{"formula": "orthorhombic CsGdMnSe3", "sg": "No. 63", "case": "for T = 300 K", "xc": "r2SCAN+rVV10", "median phonon group velocity (heat-carrying modes, κ_max direction) [km/s]": 1.2, "median relaxation time of heat-carrying phonons along the highest-κ direction [ps]": 8.8}
{"formula": "Ti5Al2C3 MAX phase", "case": "for T = 300 K", "xc": "r2SCAN meta-GGA", "median phonon group velocity (heat-carrying modes, minimum-κ direction) [km/s]": 2.4, "τ_median of heat carriers along the axis of smallest κ [ps]": 14}
{"formula": "rhombohedral CrP2Se6", "sg": "No. 146", "case": "for T = 300 K", "xc": "r2SCAN+rVV10", "median phonon group velocity (heat-carrying modes, minimum-κ direction) [km/s]": 1.2, "τ_median of heat carriers along the axis of smallest κ [ps]": 38}
{"formula": "orthorhombic LaOSe", "sg": "No. 64", "case": "for T = 600 K", "xc": "r2SCAN meta-GGA", "median phonon group velocity (heat-carrying modes, minimum-κ direction) [km/s]": 1.9, "τ_median of heat carriers along the axis of smallest κ [ps]": 5.7}